CaHf(BO3)2 (R-3)
functional: r2SCAN meta-GGA
ΔH$_{f}$: -3.20 eV/atom